First-principles data

GaPbIO6 (P312), +1% biaxial strain in (0001), no Poisson relaxation
functional: DFT-r2SCAN
static dielectric constant: 18.6

SrPdH2 (R-3m)
functional: BEEF-vdW
remark: without LO-TO splitting
maximum zone-center phonon frequency (no LO-TO splitting): 1735 cm^-1

ZrNbVW (F-43m), lattice parameters set to TiNbVW values
functional: DFT-PBEsol
density of states within about 0.2 eV of the Fermi energy: 1.357 states/eV per atom
average electron speed at the Fermi level: 4.556 10⁵ m/s
direction-averaged Drude plasma frequency: 7.564 eV
orientationally averaged ρλ figure of merit: 4.609 10⁻¹⁶ Ω m²

B2CO (I-42d)
functional: SevenNet-l3i5 (machine-learned potential)
volume: 6.2 Å3/atom

BaMnAs (P4/nmm), on the lattice of BaMnP
functional: DFT-HSE06
net magnetization: 1.31 Bohr magnetons per atom

ZrAuZnSn (Pmmm)
functional: PET-OMat-S (machine-learned potential)
ΔEf: -0.42 eV atom⁻¹

VCoSi (F-43m), +0.8% (001) biaxial strain
functional: DFT-PBEsol
E_strained − E_unstrained: 1.854 meV atom⁻¹
average in-plane stress (tensile positive): 2.941 GPa

LaNiSb (F-43m), on the lattice of LuNiSb
functional: DFT-PBEsol
average distance from each atom to its closest neighbor: 2.678 Å
mean bond length between the La site and its 4 nearest neighbours: 2.678 Å